| Crystal | Symmetry | System | Theory | Result |
|---|---|---|---|---|
| Cu2ZnSnSe2S2 | Fmm2 | - | r2SCAN | calculated least direct gap with spin-orbit coupling 0.14 eV |
| ordered Mg0.5Hg0.5S | P-4m2 | T = 300 K | r2SCAN | median speed (heat carriers along the worst direction) 1.5 km/s; median lifetime (heat carriers along the worst direction) 20 ps |
| indium(II) oxide | I4/mmm | holes | r²SCAN + SOC | Seebeck coefficient at 600 K (doping 1e+18 per cm³) 608 μV/K; Seebeck coefficient at 600 K (doping 1e+19 per cm³) 410 μV/K; Seebeck coefficient at 600 K (doping 1e+20 per cm³) 218 μV/K; Seebeck coefficient at 600 K (doping 1e+21 per cm³) 67 μV/K |
| Y2Ni2Sn | Immm | - | PBEsol + SOC | root mean square Fermi speed 0.38 ×10⁶ m/s; coupling weighted logarithmic mean phonon energy 13 meV; coupling weighted root mean square phonon energy 15 meV; lambda times mean square phonon energy 86 meV²; phonon energy below which half of lambda lies 14 meV; highest phonon energy 28 meV |